formula & space group & system & method & remark & result \\
\hline
amorphous InGaZnO4 (cooled at 3 K/ps) & - & O atom (bonded to 2 In and 1 Ga; 2.60 Å from the defect) at an O vacancy holding two H (charge 0; as two H on metals; the missing O was bonded to 3 In and 1 Zn; nearest metals Zn at 1.9 Å, In at 2.2 Å, In at 2.2 Å, In at 2.3 Å and Ga at 3.1 Å) & HSE06 on r2SCAN geometries & such values missed their lab check; a learned potential made the glass & C_Q(¹⁷O) 5.19 MHz \\
cobalt–rhodium neutral-atom pair in isolation & - & pair energy minus the sum of the isolated-atom energies, lowest state found & scalar-relativistic PBE0 & not checked against measurements & energy relative to the separated atoms at R = 1.3 Å 23.31 eV; energy relative to the separated atoms at R = 1.4 Å 13.28 eV; energy relative to the separated atoms at R = 1.5 Å 7.226 eV; energy relative to the separated atoms at R = 1.6 Å 3.583 eV; energy relative to the separated atoms at R = 1.8 Å -0.448 eV; energy relative to the separated atoms at R = 2 Å -1.560 eV \\
Ga(NEt2)3 adsorbed on α-cristobalite SiO2(101) with 4.9 single silanols per nm² & - & coverage 0.61 per nm², intact & r2SCAN+rVV10 & at best metastable, as a reacted form is lower in r2SCAN+rVV10 & E$_{def}$,surf 0.40 eV; E(adsorbate in adsorbed geometry) − E(relaxed free adsorbate) 0.29 eV; E$_{int}$ between the deformed adsorbate and surface -2.04 eV; ΔE$_c$,nl on adsorption (nonlocal dispersion term) -0.67 eV \\
NH$_2$/NH-terminated a-Si$_3$N$_4$ (4.3 NH$_2$ nm⁻², 4.3 NH nm⁻²) & - & C atom (in C4F5; bonded to 2 F and C) of reacted hexafluorobutadiene (split into C4F5 (on N) and F (on Si)), at a coverage of 0.86/nm² & r2SCAN ΔSCF on r2SCAN+rVV10 geometries & not checked against measurements; one small patch, and a learned potential made the glass; the surface is metastable, as it has a lower form; other products may be lower; less sure, as electrons probably drifted into a level that the hole pulls down & C 1s binding energy minus that of C bonded to 2 F and C in gaseous C$_4$F$_6$ -2.49 eV; C 1s final-state shift vs. C with 2 F and one C as nearest neighbors in C$_4$F$_6$ vapor -1.15 eV \\
the aqueous equilibrium [Cd(HO2)(H2O)5]⁺ + HO2⁻ ⇌ [Cd(HO2)2(H2O)4] + H2O & - & ligand, in any protonation state: peroxide & ωB97M-V/C-PCM//B3LYP-D4 with no outer waters & the same calculation in ωB97M-V/SMD missed its lab check; a structure keeps a stray imaginary mode & log K for binding at 25 °C 13.0 \\
sodium–xenon neutral-atom pair in isolation & - & pair energy minus the sum of the isolated-atom energies, lowest state found & scalar-relativistic LDA & not checked against measurements & energy relative to the separated atoms at R = 0.2 Å 10438.7 eV; energy relative to the separated atoms at R = 0.25 Å 6434.9 eV; energy relative to the separated atoms at R = 0.3 Å 4279.9 eV; energy relative to the separated atoms at R = 0.4 Å 2116.9 eV; energy relative to the separated atoms at R = 0.45 Å 1531.0 eV; energy relative to the separated atoms at R = 0.5 Å 1135.3 eV \\
HI on clean TiN(100) & - & molecular adsorbate, areal density 0.86 nm⁻² & r2SCAN+rVV10 & the program warned about an electronic state; at best metastable, as a reacted form is lower in r2SCAN+rVV10 & minimum I-Ti distance between adsorbate I and surface Ti 3.25 Å; largest adsorption-induced change in I-H bond length 0.025 Å \\
an isolated pair of neutral Ge and Hg atoms & - & lowest electronic state found, spin-unrestricted & scalar-relativistic r2SCAN & - & ⟨S^2⟩ at 0.35 Å separation 2.46; ⟨S^2⟩ at 0.4 Å separation 0.00; ⟨S^2⟩ at 0.45 Å separation 0.00; ⟨S^2⟩ at 0.5 Å separation 0.00; ⟨S^2⟩ at 0.6 Å separation 0.00; ⟨S^2⟩ at 0.7 Å separation 0.00 \\
Co monomer on Pd(111) & - & - & transition-state theory on r2SCAN+rVV10 with PBEsol's prefactor & this method missed its lab check on barriers; the slab's magnetism may be an artefact & hopping rate per path in the easiest direction at 25 °C 2.7e+10 s⁻¹; hopping rate per path in the easiest direction at 100 °C 7e+10 s⁻¹ \\
Ca2Au2Pb & P4/mbm & r2SCAN structure & r2SCAN & - & ballistic conductance per unit area across the (001) plane 0.487 ×10¹⁵ S/m²; ballistic conductance per unit area across the (100) plane 0.379 ×10¹⁵ S/m²; ballistic conductance per unit area across the (110) plane 0.373 ×10¹⁵ S/m²; ballistic conductance per unit area across the (101) plane 0.518 ×10¹⁵ S/m²; ballistic conductance per unit area across the (111) plane 0.522 ×10¹⁵ S/m² \\
amorphous Al2O3 with 7.2 OH per nm² & - & reaction O-[C4H12NSi]* + MoO2Cl2 → O-MoOCl2(O[C4H12NSi])* at a full inhibitor layer of bis(dimethylamino)dimethylsilane (bound by SiMe2(NMe2)2 + H* → SiC4H12N* + C2H7N; 1.8 per nm²), 1.11 nm² cell & r2SCAN+rVV10 & one patch of a glass that a learned potential made; the slab has a lower form & transition-state Bader charge of the reacting Si atom 3.04 e; transition-state Bader charge of the reacting Mo atom 2.61 e \\
bixbyite In$_2$O$_3$ & - & V$_{\mathrm{In}}$, at the In site with 6 O neighbors (average distance 2.18 Å), spin moment 1 μB in the -2 charge state and 0 μB in the -3 charge state, with the -2 charge state in a metastable structure & HSE06 & one charge is never the lowest (negative U); such values missed their lab check & relaxation energy in charge state -2, from the equilibrium geometry of charge state -3 0.87 eV; Huang–Rhys factor S for relaxation in charge state -2 from the geometry of charge state -3 27; effective vibrational quantum ħΩ at charge -2 along the generalized coordinate Q between charge states -2 and -3 28 meV; relaxation energy in charge state -3, from the equilibrium geometry of charge state -2 1.16 eV; Huang–Rhys factor S for relaxation in charge state -3 from the geometry of charge state -2 32; effective vibrational quantum ħΩ at charge -3 along the generalized coordinate Q between charge states -2 and -3 32 meV \\
m-HfO$_2$ & - & W$_{\mathrm{i}}$, charge +1, spin 1/2, about C1 symmetry, nucleus: W with 6 O at 2.09 to 2.21 Å and 4 Hf at 2.59 to 2.84 Å, part of the defect and with the most spin & HSE06 & - & atomic spin population (Voronoi partitioning) 0.694 electrons; integrated s spin density inside the atomic PAW sphere 0.128 electrons; p-projected spin magnetization within the atom's PAW sphere 0.002 electrons; atomic d spin population ρ$_d$ (PAW sphere) 0.599 electrons; atomic f spin population ρ$_f$ (PAW sphere) 0.001 electrons \\
ruthenium–platinum neutral-atom pair in isolation & - & lowest state identified, spin-unrestricted SCF & scalar-relativistic r2SCAN & spin-contaminated, so the true ground state's may differ & N$_α$ − N$_β$ at R = 0.45 Å 2; N$_α$ − N$_β$ at R = 0.7 Å 2 \\
wurtzite polymorph of ZnO & - & -1% biaxially strained (0001) film, concerted polarization flip through the flat-layered hexagonal structure & LDA & - & ½ΔP on switching, c-axis component 92.6 μC/cm² \\
the reaction Al(CH3)F2* → Al(CH3)F* + F* on Al-terminated RuAl(100) & - & - & harmonic transition-state theory on RPBE//rev-vdW-DF2 & - & log10 of the forward rate constant in s⁻¹ at 200 °C 3.3; log10 of the forward rate constant in s⁻¹ at 300 °C 5.1; log10 of the forward rate constant in s⁻¹ at 400 °C 6.4; common logarithm of the rate constant of the back reaction in s⁻¹ per site, at 300 °C and unit coverages 9.8; log10 of the reactive sticking probability at 300 °C 0.0 \\
SiMe4 adsorbed on bare W(110) & - & coverage 0.88 per nm², intact & r2SCAN+rVV10 & - & minimum H-W distance between adsorbate H and surface W 2.30 Å; largest adsorption-induced change in C-H bond length 0.024 Å \\
an α-In2Se3-type monolayer of Ga2Se3 & - & at -4% biaxial strain, relaxed from a polar start, fourfold metal below and sixfold above & PBEsol & not checked against measurements & cell parameter a 3.620 Å; thickness d (outermost atomic plane to outermost atomic plane) 6.45 Å; height of the middle anion above the metals' mean 0.358 Å; 2D polarization P$_z$ (+z upward, normal to the layers) -11.02 pC/m; ΔV (vacuum above minus vacuum below) -1.245 V; mean in-plane 2D stress (positive if tensile) -6.08 N/m \\
gaseous Me2S & - & name: dimethyl sulfide & ωB97X-D3(BJ) & - & C–H bond length 1.092 Å; C–S bond length 1.798 Å \\
gadolinium-doped Hf$_{0.5}$Zr$_{0.5}$O$_2$ in the polar Pca2_1 phase, Gd on 6.25% of cation sites with compensating V_O on 1.56% of O sites & - & Hf$_{15}$Zr$_{15}$Gd$_2$O$_{63}$ SQS (one configuration), (001) film strained biaxially by +1%, collective polarization reversal, anions crossing the cation planes, Pbcm-mediated & r2SCAN+rVV10 & not checked against measurements & ferroelectric switching barrier 147.1 meV per formula unit; energy of the switched state relative to the initial state, with the dopant sites unchanged 4.5 meV per formula unit; ½ΔP on switching, c-axis component 67.2 μC/cm² \\
CoH* → Co* + H* on Co(0001) & - & - & RPBE//rev-vdW-DF2 & the saddle is mainly another motion than the bond's breaking & energy barrier for the surface reaction from the adsorbed initial state 0.05 eV \\
thermal ALD of IrAl on Al/Ir-terminated IrAl(110) from Ir(Me-amd)(CO)2, then Al(C2H5)3 & - & doses: 10 Pa for 2 s then 100 Pa for 10 s, with 5 s purges, Me-amd: N,N'-dimethylacetamidinate & a mean-field microkinetic model on RPBE//rev-vdW-DF2 (worse than guessing on published processes) & this model missed its lab check; growth from the precursor alone may be false; the precursor already loosens a ligand as it lands; the model has no sink for the precursor's carbon, so any that stays limits growth; unlimited, CVD-like growth from an endless supply of gas, off the film's composition, with solid C favoured & net growth per cycle (GPC) of Al at 200 °C 0.00 atoms/nm²; net growth per cycle (GPC) of Ir at 200 °C 3.3 atoms/nm²; net growth per cycle (GPC) of Al at 300 °C 0.00 atoms/nm²; net growth per cycle (GPC) of Ir at 300 °C 43 atoms/nm² \\
amorphous 4:2:3 indium-gallium-zinc oxide & - & O atom (bonded to 2 In and 1 Zn; 1.76 Å from the defect) at interstitial H (charge -1; as a hydroxyl; nearest metals Zn at 2.5 Å, Zn at 2.5 Å, In at 2.6 Å, In at 2.9 Å and In at 3.0 Å) & LAK on r2SCAN geometries & such values missed their lab check; a learned potential made the glass; it may ionize in a larger cell; metals trap two of the electrons, and in HSE06 such forms are almost never as stable as charge +1 & C_Q(¹⁷O) 3.00 MHz \\
Mo (110), bare & - & reaction [C4H9S]* + Mo(NMe2)4 → NMe2* + [C4H9S]Mo(NMe2)3 (Mo(NMe2)4 = tetrakis(dimethylamido)molybdenum) at a full inhibitor layer of butanethiol (bound by BuSH → C4H9S* + ½ H2; 5.9 per nm²), less one molecule per cell,, in-plane cell area 1.54 nm², pressure of the gas 10 Pa & transition-state theory on r2SCAN+rVV10 & not checked against measurements; from a constrained structure, not a true saddle; its electronic state is in doubt; the final products' energy is unknown; with estimated vibrations & log10 of the site-normalized net reaction rate in s⁻¹ at 150 °C, with competing channels neglected -75.2; log10 of the site-normalized net reaction rate in s⁻¹ at 250 °C, with competing channels neglected -61.8; log10 of the site-normalized net reaction rate in s⁻¹ at 350 °C, with competing channels neglected -52.7 \\